Relaxed structures from a DFT study of Co on Y's site in YAl3N4 (Cm)

They can include metastable forms and reference structures, such as a clean host or a free molecule. Learned potentials proposed many of the starting structures, and made any amorphous part.

A periodic cell (Al27CoN36Y8, net moment 4 μB), relaxed in HSE06:
72
Lattice="0 -9.8123 0 9.1326 0 5.0285 -8.6343 -4.9061 5.0669" pbc="T T T"
N 0.132 -8.384 1.229
N 0.132 -1.426 1.229
N 0.145 -4.906 1.279
Al 1.841 -8.238 2.045
Al 1.841 -1.572 2.046
Al 1.84 -4.905 2.061
Al -1.333 -8.231 2.405
Al -1.326 -4.906 2.407
Al -1.333 -1.58 2.404
N -1.196 -6.566 3.381
N 4.713 -4.907 3.422
N -1.194 -3.245 3.38
N -1.222 -9.812 3.453
N 4.757 -8.19 3.461
N 4.757 -1.624 3.46
N 1.296 -8.184 3.917
N 1.291 -4.904 3.934
N 1.297 -1.625 3.918
N -4.64 -9.81 3.968
N -4.647 -6.52 3.99
N -4.646 -3.287 3.989
Al 0.408 -6.547 4.435
Al 6.338 -4.904 4.45
Al 0.409 -3.261 4.435
Al -5.528 -11.451 4.48
Al 0.399 -9.811 4.458
Al -5.528 -8.17 4.48
Al 6.379 -8.187 4.48
Al -5.581 -4.904 4.543
Al 6.38 -1.622 4.48
Co 9.106 -9.812 5.017
Y 3.221 -8.161 5.042
Y -2.681 -6.526 5.036
Y 3.213 -4.906 5.038
Y -2.68 -3.288 5.035
Y 3.222 -1.65 5.042
Y -8.613 -11.527 5.065
Y -2.714 -9.813 5.056
Y -8.613 -8.096 5.066
N -2.569 -11.467 6.38
N 3.341 -9.812 6.364
N -2.569 -8.16 6.381
N 3.322 -6.519 6.414
N -2.519 -4.907 6.42
N 3.322 -3.293 6.414
N -5.843 -11.467 6.519
N 0.096 -9.811 6.497
N -5.844 -8.154 6.52
N 6.011 -8.175 6.502
N 0.111 -6.545 6.498
N 6.013 -4.904 6.495
N 0.111 -3.266 6.498
N 6.011 -1.633 6.501
N -5.754 -4.904 6.56
Al -0.859 -11.451 7.134
Al 5.045 -9.81 7.123
Al -0.859 -8.172 7.134
Al 5.044 -6.529 7.139
Al 5.044 -3.28 7.139
Al -0.807 -4.905 7.171
Al -4.034 -11.468 7.514
Al 1.867 -9.813 7.493
Al -4.034 -8.159 7.514
Al 1.841 -6.532 7.536
Al -4.012 -4.907 7.522
Al 1.841 -3.282 7.536
N 1.991 -11.441 8.482
N 1.99 -8.185 8.482
N 1.844 -4.907 8.629
N -1.403 -11.441 9.009
N -1.402 -8.179 9.01
N -1.261 -4.904 9.086

A periodic cell (Al27CoN36Y8, charge -1, net moment 3 μB), relaxed in HSE06 with forces of up to 0.13 eV/Å left:
72
Lattice="0 -9.8123 0 9.1326 0 5.0285 -8.6343 -4.9061 5.0669" pbc="T T T"
N 0.139 -8.321 1.268
N 0.144 -4.906 1.28
N 0.14 -1.49 1.268
Al 1.819 -8.238 2.047
Al 1.819 -1.571 2.046
Al 1.838 -4.905 2.057
Al -1.308 -8.228 2.407
Al -1.316 -4.908 2.415
Al -1.307 -1.585 2.406
N -1.199 -6.557 3.402
N 4.714 -4.907 3.425
N -1.198 -3.256 3.4
N -1.223 -9.813 3.471
N 4.743 -8.184 3.452
N 4.742 -1.631 3.451
N 1.297 -8.181 3.942
N 1.291 -4.903 3.938
N 1.297 -1.627 3.943
N -4.639 -9.809 3.965
N -4.639 -6.526 3.982
N -4.639 -3.28 3.982
Al 0.404 -6.546 4.448
Al 6.343 -4.904 4.449
Al 0.404 -3.262 4.448
Al -5.527 -11.452 4.478
Al 0.399 -9.811 4.469
Al -5.527 -8.168 4.479
Al 6.375 -8.203 4.47
Al -5.595 -4.904 4.525
Al 6.375 -1.605 4.47
Y 3.224 -8.167 5.039
Y -2.687 -6.53 5.037
Y 3.215 -4.908 5.037
Y -2.686 -3.284 5.037
Y 3.225 -1.641 5.04
Y -8.613 -11.535 5.062
Y -2.72 -9.813 5.059
Y -8.614 -8.089 5.063
N -2.57 -11.462 6.385
N 3.348 -9.811 6.368
N -2.569 -8.164 6.385
N 3.337 -6.526 6.399
N -2.535 -4.907 6.401
N 3.337 -3.286 6.398
N -5.832 -11.46 6.519
N 0.098 -9.811 6.51
N -5.832 -8.161 6.52
N 6.015 -8.177 6.507
N 0.106 -6.544 6.501
N 6.019 -4.904 6.496
N 0.106 -3.266 6.501
N 6.015 -1.632 6.505
N -5.756 -4.904 6.559
Al -0.86 -11.452 7.138
Al 5.055 -9.81 7.121
Al -0.86 -8.17 7.139
Al 5.053 -6.535 7.134
Al 5.052 -3.274 7.134
Al -0.827 -4.905 7.186
Al -4.04 -11.466 7.513
Al 1.874 -9.813 7.5
Al -4.04 -8.162 7.513
Al 1.855 -6.517 7.533
Al -4.019 -4.908 7.518
Al 1.854 -3.298 7.533
N 2.002 -11.447 8.473
N 2.002 -8.18 8.473
N 1.896 -4.907 8.569
N -1.413 -11.446 9.008
N -1.414 -8.174 9.008
N -1.34 -4.903 9.042
Co 0.456 -4.905 10.054

A periodic cell (Al27CoN36Y8, charge +4), relaxed in HSE06 with forces of up to 0.26 eV/Å left:
72
Lattice="0 -9.8123 0 9.1326 0 5.0285 -8.6343 -4.9061 5.0669" pbc="T T T"
Y 0.047 -6.785 0.168
Y 0.047 -3.027 0.171
N 0.133 -4.907 1.166
N 0.136 -9.093 1.269
N 0.133 -0.7 1.265
Al 1.818 -4.906 2.027
Al 2.086 -8.284 2.118
Al 2.098 -1.529 2.125
Al -1.347 -4.909 2.317
Al -1.521 -11.324 2.469
Al -1.516 -8.305 2.464
N -1.15 -6.622 3.236
N -1.15 -3.195 3.234
N 4.749 -4.907 3.434
N -1.288 -9.815 3.525
N 4.755 -8.204 3.484
N 4.751 -1.611 3.484
N 1.312 -8.225 3.843
N 1.313 -1.587 3.843
N 1.285 -4.905 3.876
N -4.682 -9.808 4
N -4.634 -6.516 4.004
N -4.631 -3.291 4.004
Al 0.442 -6.57 4.331
Al 0.441 -3.242 4.331
Al -5.555 -11.459 4.485
Al 0.384 -9.812 4.493
Al -5.557 -8.16 4.486
Al 6.33 -8.093 4.515
Al 6.393 -4.905 4.484
Al 6.329 -1.719 4.514
Al -5.445 -4.904 4.591
Y -2.613 -6.54 5.006
Y 3.207 -4.906 5.034
Y -2.611 -3.272 5.008
Y 3.207 -11.442 5.087
Y 3.207 -8.184 5.082
Y -2.775 -9.816 5.153
N -2.556 -11.509 6.415
N 3.253 -9.812 6.437
N -2.557 -8.118 6.413
N 0.131 -6.569 6.419
N 3.295 -6.521 6.438
N -2.45 -4.909 6.404
N 3.297 -3.293 6.442
N 0.133 -3.244 6.421
N -5.896 -11.5 6.506
N 0.083 -9.812 6.514
N 5.965 -8.196 6.49
N -5.897 -8.121 6.507
N -5.628 -4.905 6.546
N 5.991 -4.906 6.495
N 5.967 -1.613 6.485
Al -0.702 -4.907 6.968
Al 5.018 -6.504 7.149
Al -0.844 -11.445 7.168
Al 4.955 -9.81 7.164
Al -0.844 -8.178 7.166
Al 5.019 -3.31 7.151
Al 1.792 -12.99 7.481
Al 1.792 -6.632 7.478
Al -3.909 -4.906 7.536
Al -4 -11.47 7.551
Al 1.784 -9.812 7.587
Al -3.999 -8.158 7.551
N 1.898 -11.464 8.575
N 1.895 -8.16 8.574
N 1.72 -4.901 8.593
N -1.328 -11.46 9.079
N -1.328 -8.161 9.078
N -1.2 -4.898 9.074
Co 0.398 -4.926 9.696

A periodic cell (Al27CoN36Y8, charge +4, net moment 2 μB), relaxed in HSE06 with forces of up to 0.28 eV/Å left:
72
Lattice="0 -9.8123 0 9.1326 0 5.0285 -8.6343 -4.9061 5.0669" pbc="T T T"
Y 0.048 -6.788 0.175
Y 0.047 -3.019 0.175
N 0.14 -4.904 1.159
N 0.129 -9.126 1.367
N 0.125 -0.67 1.361
Al 1.822 -4.906 2.03
Al 2.107 -8.28 2.137
Al 2.119 -1.533 2.142
Al -1.345 -4.905 2.309
Al -1.532 -11.318 2.496
Al -1.527 -8.306 2.495
N -1.145 -6.614 3.224
N -1.144 -3.195 3.223
N 4.759 -4.908 3.432
N 4.766 -8.215 3.485
N 4.763 -1.601 3.482
N -1.322 -9.813 3.568
N 1.309 -1.581 3.849
N 1.309 -8.228 3.85
N 1.286 -4.905 3.874
N -4.701 -9.809 4
N -4.641 -6.517 3.994
N -4.638 -3.291 3.994
Al 0.437 -6.566 4.336
Al 0.438 -3.244 4.335
Al -5.565 -11.466 4.48
Al 0.368 -9.811 4.51
Al -5.566 -8.156 4.48
Al 6.344 -8.101 4.517
Al 6.401 -4.906 4.487
Al 6.342 -1.71 4.515
Al -5.441 -4.904 4.593
Y -2.613 -6.558 4.989
Y 3.213 -4.906 5.023
Y -2.611 -3.258 4.989
Y 3.211 -11.442 5.088
Y 3.209 -8.186 5.086
Y -2.814 -9.815 5.185
N -2.476 -4.909 6.342
N -2.548 -11.517 6.422
N 3.25 -9.813 6.439
N -2.549 -8.113 6.421
N 0.12 -6.566 6.402
N 3.297 -6.525 6.423
N 3.296 -3.29 6.426
N 0.121 -3.246 6.402
N -5.897 -11.502 6.509
N 0.089 -9.812 6.519
N 5.973 -8.205 6.491
N -5.896 -8.121 6.511
N 5.99 -4.905 6.493
N 5.971 -1.603 6.487
N -5.629 -4.905 6.551
Al -0.743 -4.906 6.978
Al 5.015 -6.504 7.14
Al 5.014 -3.308 7.141
Al -0.834 -11.449 7.167
Al 4.949 -9.81 7.167
Al -0.835 -8.175 7.165
Al 1.783 -13.006 7.459
Al 1.784 -6.621 7.458
Al -3.895 -4.907 7.513
Al -3.983 -11.476 7.559
Al 1.782 -9.814 7.592
Al -3.983 -8.154 7.559
N 1.732 -4.906 8.536
N 1.889 -11.478 8.571
N 1.888 -8.15 8.571
N -1.165 -4.904 8.963
N -1.324 -11.465 9.082
N -1.324 -8.158 9.08
Co 0.429 -4.911 9.707

A periodic cell (Al27CoN36Y8, charge -2, net moment 2 μB), relaxed in HSE06 with forces of up to 0.19 eV/Å left:
72
Lattice="0 -9.8123 0 9.1326 0 5.0285 -8.6343 -4.9061 5.0669" pbc="T T T"
N 0.15 -8.292 1.349
N 0.137 -4.923 1.253
N 0.139 -1.47 1.258
Al 1.82 -4.915 2.042
Al 1.796 -1.553 2.037
Al 1.822 -8.237 2.061
Al -1.306 -8.23 2.418
Al -1.305 -4.913 2.404
Al -1.292 -1.571 2.386
N 4.742 -8.18 3.446
N -1.204 -6.548 3.421
N 4.702 -4.907 3.435
N -1.196 -3.257 3.386
N -1.231 -9.817 3.489
N 4.723 -1.643 3.455
N 1.289 -4.905 3.933
N 1.292 -1.619 3.948
N -4.634 -9.81 3.965
N 1.305 -8.18 3.975
N -4.624 -6.539 3.984
N -4.628 -3.282 3.99
Al 0.399 -3.259 4.439
Al -5.523 -11.454 4.482
Al 0.395 -9.807 4.478
Al -5.527 -8.172 4.479
Al 6.393 -8.217 4.462
Al 0.403 -6.547 4.457
Al -5.584 -4.913 4.526
Al 6.341 -4.905 4.455
Al 6.366 -1.609 4.475
Y 3.24 -8.172 5.037
Y -2.684 -6.536 5.049
Y -2.671 -3.281 5.031
Y 3.213 -1.653 5.049
Y -2.725 -9.814 5.068
Y -8.612 -8.065 5.07
Y 3.205 -4.902 5.051
N -2.574 -11.462 6.386
N 3.353 -9.813 6.369
N -2.577 -8.171 6.403
N 3.352 -6.539 6.39
N -2.539 -4.905 6.39
N 3.327 -3.283 6.411
N -5.818 -11.457 6.521
N 0.096 -9.811 6.519
N -5.839 -8.165 6.511
N 6.019 -8.18 6.515
N 0.102 -6.548 6.507
N 6.015 -4.907 6.5
N 0.091 -3.264 6.482
N 6.008 -1.634 6.513
N -5.745 -4.904 6.565
Al -0.866 -11.455 7.142
Al 5.059 -9.813 7.121
Al 5.061 -6.542 7.136
Al 5.046 -3.273 7.139
Al -0.866 -8.172 7.152
Al -0.835 -4.898 7.213
Al -4.041 -11.464 7.518
Al 1.88 -9.815 7.506
Al -4.059 -8.166 7.519
Al 1.863 -6.535 7.522
Al -4.007 -4.911 7.525
Al 1.823 -3.313 7.572
N 2.027 -11.434 8.465
N 2.008 -8.185 8.471
N 1.969 -4.947 8.514
N -1.435 -11.437 9.001
N -1.419 -8.177 9.017
N -1.423 -4.924 9.017
Co 0.517 -14.533 9.895
Y 0.514 -11.61 10.059

A periodic cell (Al27CoN36Y8, charge +2, net moment 2 μB), relaxed in HSE06:
72
Lattice="0 -9.8123 0 9.1326 0 5.0285 -8.6343 -4.9061 5.0669" pbc="T T T"
Y 0.033 -6.639 0.019
N 0.103 -8.523 1.21
N 0.102 -1.283 1.211
N 0.141 -4.904 1.251
Al 1.899 -8.256 2.068
Al 1.833 -4.904 2.059
Al 1.9 -1.552 2.069
Al -1.399 -11.37 2.428
Al -1.398 -8.254 2.427
Al -1.339 -4.905 2.374
N -1.184 -6.581 3.333
N -1.184 -3.229 3.335
N 4.718 -4.907 3.422
N -1.239 -9.812 3.464
N 4.785 -8.202 3.483
N 4.784 -1.613 3.48
N 1.301 -8.194 3.888
N 1.287 -4.903 3.919
N 1.301 -1.615 3.889
N -4.651 -9.809 3.975
N -4.653 -6.51 4
N -4.654 -3.297 4
Al 0.42 -6.552 4.4
Al 0.419 -3.256 4.401
Al -5.535 -11.451 4.481
Al 0.395 -9.811 4.462
Al -5.536 -8.169 4.481
Al 6.376 -8.125 4.519
Al 6.347 -4.904 4.455
Al 6.376 -1.683 4.515
Al -5.546 -4.905 4.573
Y 3.217 -8.16 5.049
Y -2.661 -6.522 5.032
Y 3.208 -4.907 5.039
Y -2.663 -3.292 5.032
Y 3.22 -1.651 5.048
Y -2.73 -9.816 5.081
Y -8.6 -8.075 5.085
N -2.572 -11.485 6.385
N 3.317 -9.813 6.369
N -2.571 -8.145 6.383
N 3.306 -6.517 6.426
N -2.478 -4.907 6.444
N 3.305 -3.294 6.428
N -5.872 -11.485 6.518
N 0.089 -9.811 6.486
N 6 -8.177 6.501
N -5.874 -8.135 6.518
N 0.12 -6.555 6.471
N 6 -4.903 6.492
N 0.121 -3.256 6.474
N 6 -1.632 6.498
N -5.728 -4.904 6.564
Al -0.858 -11.446 7.132
Al 5.013 -9.81 7.131
Al -0.857 -8.179 7.131
Al 5.029 -6.514 7.145
Al -0.741 -4.905 7.106
Al 5.028 -3.294 7.146
Al 1.814 -13.05 7.508
Al -4.024 -11.471 7.525
Al 1.844 -9.815 7.498
Al -4.024 -8.156 7.523
Al 1.815 -6.577 7.506
Al -3.975 -4.907 7.536
N 1.966 -11.439 8.496
N 1.966 -8.189 8.493
N 1.761 -4.91 8.65
N -1.378 -11.436 9.021
N -1.377 -8.184 9.02
N -1.148 -4.904 9.09
Co 0.509 -4.906 10.062

A periodic cell (Al27CoN36Y8, charge +2, net moment 2 μB), relaxed in HSE06 with forces of up to 0.14 eV/Å left:
72
Lattice="0 -9.8123 0 9.1326 0 5.0285 -8.6343 -4.9061 5.0669" pbc="T T T"
Y 0.031 -6.64 0.018
N 0.121 -8.535 1.211
N 0.141 -4.905 1.244
N 0.121 -1.275 1.211
Al 1.925 -8.254 2.075
Al 1.836 -4.904 2.054
Al 1.923 -1.554 2.074
Al -1.41 -11.374 2.424
Al -1.41 -8.252 2.423
Al -1.342 -4.907 2.367
N -1.175 -6.585 3.322
N -1.175 -3.229 3.323
N -1.229 -9.813 3.449
N 4.719 -4.907 3.421
N 4.765 -8.193 3.474
N 4.763 -1.622 3.473
N 1.303 -8.19 3.888
N 1.29 -4.903 3.915
N 1.302 -1.618 3.888
N -4.647 -9.809 3.977
N -4.641 -6.518 4.002
N -4.643 -3.29 4.001
Al 0.424 -6.548 4.402
Al 0.423 -3.259 4.402
Al -5.532 -11.451 4.482
Al 0.402 -9.81 4.458
Al -5.532 -8.169 4.482
Al 6.36 -8.145 4.504
Al 6.348 -4.903 4.452
Al 6.359 -1.662 4.503
Al -5.537 -4.904 4.568
Y -2.653 -6.521 5.026
Y 3.21 -4.909 5.04
Y -2.656 -3.292 5.026
Y -2.722 -9.815 5.077
Y 3.218 -8.162 5.055
Y -8.601 -8.076 5.084
Y 3.216 -1.65 5.055
N -2.571 -11.481 6.381
N 3.316 -9.813 6.375
N -2.571 -8.146 6.381
N 3.307 -6.516 6.431
N -2.493 -4.907 6.429
N 3.306 -3.298 6.43
N -5.873 -11.482 6.515
N 0.09 -9.811 6.483
N 5.996 -8.177 6.5
N -5.874 -8.137 6.515
N 0.117 -6.548 6.484
N 6.001 -4.903 6.49
N 0.119 -3.262 6.486
N 5.997 -1.631 6.497
N -5.723 -4.904 6.564
Al -0.859 -11.446 7.135
Al 5.012 -9.811 7.132
Al -0.859 -8.176 7.135
Al 5.03 -6.515 7.148
Al -0.772 -4.904 7.121
Al 5.029 -3.294 7.148
Al 1.821 -13.059 7.517
Al -4.025 -11.468 7.523
Al 1.842 -9.815 7.5
Al -4.025 -8.159 7.522
Al 1.821 -6.569 7.516
Al -3.979 -4.907 7.534
N 1.966 -11.441 8.499
N 1.965 -8.189 8.497
N 1.818 -4.91 8.693
N -1.381 -11.443 9.022
N -1.38 -8.175 9.022
N -1.212 -4.902 9.11
Co 0.465 -4.905 10.048

A periodic cell (Al27CoN36Y8, charge +1, net moment 1 μB), relaxed in HSE06:
72
Lattice="0 -9.8123 0 9.1326 0 5.0285 -8.6343 -4.9061 5.0669" pbc="T T T"
N 0.105 -8.489 1.216
N 0.106 -1.325 1.216
N 0.142 -4.907 1.257
Al 1.858 -8.265 2.059
Al 1.833 -4.907 2.058
Al 1.859 -1.548 2.059
Al -1.37 -11.372 2.422
Al -1.37 -8.259 2.423
Al -1.334 -4.91 2.384
N -1.186 -6.581 3.347
N -1.187 -3.239 3.347
N 4.714 -4.911 3.42
N -1.245 -9.816 3.481
N 4.781 -8.207 3.476
N 4.78 -1.615 3.475
N 1.298 -8.196 3.904
N 1.287 -4.906 3.924
N 1.296 -1.62 3.904
N -4.659 -9.813 3.971
N -4.651 -6.516 3.994
N -4.654 -3.297 3.993
Al 0.415 -6.555 4.413
Al 0.413 -3.26 4.415
Al -5.54 -11.458 4.479
Al 0.39 -9.814 4.469
Al -5.539 -8.168 4.479
Al 6.387 -8.165 4.505
Al 6.343 -4.907 4.452
Al 6.387 -1.65 4.503
Al -5.575 -4.908 4.551
Y 3.222 -8.165 5.044
Y -2.666 -6.528 5.03
Y 3.209 -4.911 5.038
Y -2.669 -3.293 5.03
Y 3.222 -1.65 5.043
Y -8.609 -11.546 5.079
Y -2.741 -9.818 5.078
Y -8.609 -8.081 5.076
N -2.576 -11.484 6.385
N 3.323 -9.816 6.369
N -2.576 -8.151 6.384
N 3.31 -6.523 6.421
N -2.494 -4.91 6.431
N 3.31 -3.295 6.421
N -5.87 -11.488 6.521
N 0.089 -9.815 6.496
N 6.004 -8.183 6.503
N -5.871 -8.139 6.522
N 0.111 -6.558 6.472
N 6.002 -4.907 6.491
N 0.113 -3.26 6.475
N 6.005 -1.632 6.5
N -5.739 -4.907 6.559
Al -0.862 -11.451 7.132
Al 5.024 -9.814 7.128
Al -0.862 -8.18 7.132
Al 5.035 -6.525 7.142
Al -0.764 -4.908 7.136
Al 5.034 -3.289 7.141
Al -4.031 -11.48 7.524
Al 1.85 -9.818 7.5
Al -4.032 -8.155 7.523
Al 1.815 -6.557 7.513
Al -3.992 -4.911 7.525
Al 1.816 -3.265 7.514
N 1.97 -11.448 8.488
N 1.971 -8.187 8.487
N 1.776 -4.912 8.633
N -1.39 -11.444 9.017
N -1.39 -8.183 9.016
N -1.154 -4.906 9.086
Co 0.5 -4.908 10.071

A periodic cell (Al27CoN36Y8, charge +1, net moment 5 μB), relaxed in HSE06:
72
Lattice="0 -9.8123 0 9.1326 0 5.0285 -8.6343 -4.9061 5.0669" pbc="T T T"
N 0.125 -8.427 1.195
N 0.126 -1.384 1.195
N 0.142 -4.906 1.275
Al 1.871 -8.238 2.047
Al 1.871 -1.57 2.047
Al 1.84 -4.904 2.06
Al -1.361 -8.234 2.407
Al -1.336 -4.907 2.397
Al -1.36 -1.58 2.406
N -1.217 -9.813 3.434
N -1.193 -6.575 3.365
N 4.712 -4.908 3.422
N -1.192 -3.239 3.364
N 4.763 -8.191 3.47
N 4.761 -1.625 3.47
N 1.296 -8.183 3.894
N 1.29 -4.903 3.928
N 1.296 -1.624 3.895
N -4.637 -9.809 3.968
N -4.646 -6.516 3.997
N -4.645 -3.29 3.997
Al 0.401 -9.81 4.447
Al 0.412 -6.546 4.42
Al 0.412 -3.261 4.419
Al -5.525 -11.448 4.482
Al -5.526 -8.172 4.483
Al 6.366 -8.158 4.501
Al 6.335 -4.904 4.451
Al 6.365 -1.65 4.5
Al -5.555 -4.904 4.563
Y 3.214 -8.158 5.043
Y -2.672 -6.52 5.039
Y 3.21 -4.907 5.042
Y -2.671 -3.294 5.038
Y 3.215 -1.653 5.044
Y -8.611 -11.517 5.063
Y -2.707 -9.814 5.053
Y -8.611 -8.106 5.063
N -2.571 -11.47 6.378
N 3.333 -9.812 6.361
N -2.571 -8.158 6.378
N 3.313 -6.517 6.426
N -2.502 -4.907 6.442
N 3.313 -3.295 6.426
N -5.853 -11.473 6.517
N 0.096 -9.811 6.485
N 6.006 -8.172 6.502
N -5.854 -8.147 6.518
N 0.117 -6.545 6.5
N 6.006 -4.904 6.494
N 0.117 -3.265 6.501
N 6.007 -1.636 6.5
N -5.744 -4.904 6.564
Al -0.861 -11.446 7.131
Al 5.034 -9.81 7.123
Al -0.861 -8.176 7.131
Al 5.038 -6.521 7.146
Al 5.038 -3.287 7.145
Al -0.783 -4.905 7.153
Al -4.031 -11.467 7.517
Al 1.861 -9.814 7.491
Al -4.032 -8.161 7.516
Al 1.833 -6.554 7.533
Al -4.001 -4.908 7.534
Al 1.833 -3.261 7.534
N 1.987 -11.437 8.488
N 1.986 -8.191 8.488
N 1.83 -4.907 8.678
N -1.398 -11.439 9.011
N -1.398 -8.18 9.011
N -1.231 -4.903 9.123
Co 0.467 -4.905 10.07

A periodic cell (Al27CoN36Y8, charge +4), relaxed in DD-RSH-CAM with forces of up to 0.29 eV/Å left:
72
Lattice="0 -9.8123 0 9.1326 0 5.0285 -8.6343 -4.9061 5.0669" pbc="T T T"
Y 0.052 -6.778 0.161
Y 0.052 -3.042 0.169
N 0.132 -4.91 1.172
N 0.13 -9.1 1.257
N 0.128 -0.686 1.255
Al 1.818 -4.908 2.029
Al 2.097 -8.281 2.119
Al 2.115 -1.533 2.128
Al -1.349 -4.911 2.318
Al -1.531 -11.326 2.472
Al -1.523 -8.304 2.466
N -1.149 -6.623 3.237
N -1.148 -3.194 3.234
N 4.753 -4.908 3.444
N -1.289 -9.816 3.52
N 4.765 -8.204 3.488
N 4.761 -1.612 3.486
N 1.317 -8.224 3.838
N 1.318 -1.585 3.838
N 1.28 -4.905 3.872
N -4.686 -9.808 3.996
N -4.639 -6.511 4.006
N -4.635 -3.293 4.006
Al 0.441 -6.572 4.324
Al 0.443 -3.239 4.322
Al -5.558 -11.46 4.481
Al 0.385 -9.811 4.479
Al -5.558 -8.158 4.481
Al 6.338 -8.091 4.521
Al 6.392 -4.905 4.49
Al 6.334 -1.719 4.519
Al -5.449 -4.901 4.601
Y -2.618 -6.551 5.008
Y 3.197 -4.905 5.035
Y -2.615 -3.265 5.009
Y 3.209 -11.448 5.091
Y 3.209 -8.177 5.086
Y -2.78 -9.812 5.151
N -2.553 -11.503 6.414
N 3.257 -9.811 6.429
N -2.554 -8.123 6.415
N 0.127 -6.567 6.424
N 3.288 -6.517 6.437
N -2.452 -4.908 6.388
N 3.291 -3.296 6.441
N 0.129 -3.243 6.423
N -5.901 -11.5 6.503
N 0.085 -9.811 6.511
N 5.963 -8.191 6.495
N -5.903 -8.124 6.503
N 5.989 -4.906 6.505
N 5.963 -1.615 6.491
N -5.62 -4.905 6.558
Al -0.711 -4.905 6.971
Al -0.844 -11.443 7.164
Al 4.95 -9.807 7.163
Al -0.844 -8.179 7.164
Al 5.004 -6.499 7.153
Al 5.006 -3.314 7.154
Al 1.789 -13 7.481
Al 1.788 -6.626 7.479
Al -3.892 -4.906 7.537
Al -3.98 -11.469 7.56
Al 1.79 -9.813 7.575
Al -3.979 -8.162 7.561
N 1.9 -11.465 8.566
N 1.897 -8.161 8.568
N 1.707 -4.901 8.61
N -1.329 -11.457 9.08
N -1.328 -8.161 9.081
N -1.186 -4.893 9.079
Co 0.39 -4.936 9.691

A periodic cell (Al27CoN36Y8, charge +4, net moment 2 μB), relaxed in DD-RSH-CAM with forces of up to 0.17 eV/Å left:
72
Lattice="0 -9.8123 0 9.1326 0 5.0285 -8.6343 -4.9061 5.0669" pbc="T T T"
Y 0.019 -6.77 0.196
Y 0.057 -3.019 0.152
N 0.146 -4.885 1.172
N 0.084 -9.137 1.374
N 0.089 -0.683 1.381
Al 1.828 -4.891 2.033
Al 2.113 -8.28 2.124
Al 2.127 -1.53 2.153
Al -1.316 -4.909 2.331
Al -1.479 -11.293 2.501
Al -1.502 -8.325 2.49
N -1.123 -6.62 3.221
N -1.181 -3.198 3.272
N 4.732 -8.208 3.463
N 4.753 -4.906 3.451
N 4.708 -1.606 3.493
N -1.32 -9.806 3.601
N 1.321 -8.225 3.846
N 1.303 -4.896 3.884
N -4.733 -3.282 3.884
N 1.313 -1.595 3.869
N -4.693 -9.81 3.999
N -4.618 -6.534 3.971
Al 0.452 -6.564 4.34
Al 0.42 -3.251 4.359
Al -5.624 -11.392 4.482
Al 0.375 -9.807 4.507
Al -5.556 -8.154 4.469
Al 6.341 -8.165 4.474
Al -5.563 -4.983 4.518
Al 6.42 -4.906 4.464
Al 6.348 -1.642 4.465
Y -2.61 -6.568 4.977
Y -2.698 -3.259 4.978
Y 3.195 -11.466 5.135
Y 3.211 -8.201 5.078
Y 3.219 -4.88 5.057
Y -2.813 -9.803 5.198
N -2.509 -4.897 6.307
N -2.543 -11.531 6.412
N 3.269 -9.83 6.44
N -2.553 -8.103 6.437
N 0.121 -6.551 6.423
N 3.318 -6.519 6.391
N 0.15 -3.263 6.442
N -5.908 -11.499 6.476
N 0.091 -9.809 6.521
N 5.979 -8.208 6.495
N -5.9 -8.116 6.5
N -5.635 -4.904 6.514
N 6.041 -4.913 6.476
N 6.012 -1.604 6.491
N 3.384 -3.294 6.573
Al -0.797 -4.906 7.003
Al 5.034 -6.523 7.125
Al 5.178 -3.29 7.055
Al -0.824 -11.46 7.164
Al 4.972 -9.809 7.169
Al -0.832 -8.161 7.166
Al 1.801 -13.063 7.543
Al 1.817 -6.58 7.469
Al -3.914 -4.911 7.507
Al -3.952 -11.473 7.584
Al 1.78 -9.804 7.576
Al -3.982 -8.147 7.572
N 1.862 -11.468 8.574
N 1.905 -8.144 8.552
N 1.86 -4.931 8.58
N -1.31 -4.904 8.973
N -1.337 -11.481 9.07
N -1.33 -8.137 9.075
Co 0.384 -4.914 9.661

A periodic cell (Al27CoN36Y8, charge +3, net moment 1 μB), relaxed in DD-RSH-CAM with forces of up to 0.20 eV/Å left:
72
Lattice="0 -9.8123 0 9.1326 0 5.0285 -8.6343 -4.9061 5.0669" pbc="T T T"
Y 0.054 -6.788 0.161
Y 0.053 -3.022 0.159
N 0.122 -4.904 1.156
N 0.081 -9.109 1.402
N 0.081 -0.703 1.404
Al 1.806 -4.905 2.018
Al 2.048 -8.304 2.118
Al 2.047 -1.506 2.118
Al -1.345 -4.906 2.319
Al -1.49 -11.301 2.497
Al -1.491 -8.324 2.497
N -1.154 -6.611 3.252
N -1.154 -3.202 3.254
N 4.768 -4.907 3.415
N 4.714 -8.195 3.487
N 4.712 -1.62 3.486
N -1.346 -9.813 3.612
N 1.285 -8.227 3.859
N 1.292 -4.905 3.868
N 1.283 -1.583 3.859
N -4.702 -9.81 4.001
N -4.603 -6.534 3.984
N -4.603 -3.275 3.984
Al 0.437 -6.561 4.34
Al 0.436 -3.249 4.34
Al -5.559 -11.472 4.47
Al 0.347 -9.811 4.514
Al -5.559 -8.15 4.471
Al 6.31 -8.13 4.501
Al -5.511 -4.905 4.478
Al 6.408 -4.905 4.481
Al 6.309 -1.68 4.499
Y -2.619 -6.537 5.017
Y 3.225 -4.907 5.013
Y -2.619 -3.277 5.019
Y 3.175 -11.432 5.084
Y 3.175 -8.194 5.084
Y -2.834 -9.814 5.2
N -2.546 -11.526 6.428
N 3.273 -9.813 6.443
N -2.547 -8.101 6.427
N 0.149 -6.557 6.422
N 3.348 -6.534 6.388
N -2.456 -4.908 6.447
N 0.15 -3.255 6.423
N 3.347 -3.281 6.388
N -5.934 -11.51 6.495
N 0.094 -9.811 6.535
N 5.995 -8.208 6.498
N -5.934 -8.11 6.496
N -5.645 -4.905 6.536
N 6.012 -4.905 6.484
N 5.995 -1.602 6.497
Al -0.69 -4.906 6.996
Al 5.046 -6.523 7.132
Al 5.046 -3.286 7.132
Al -0.823 -11.463 7.168
Al 4.97 -9.811 7.166
Al -0.824 -8.161 7.167
Al 1.868 -6.559 7.483
Al -3.947 -4.907 7.542
Al 1.867 -3.257 7.484
Al -3.986 -11.483 7.566
Al 1.807 -9.814 7.587
Al -3.987 -8.144 7.565
N 1.938 -4.908 8.493
N 1.904 -11.487 8.556
N 1.904 -8.142 8.556
N -1.401 -4.904 8.947
N -1.333 -11.481 9.077
N -1.333 -8.14 9.076
Co 0.474 -4.906 9.659
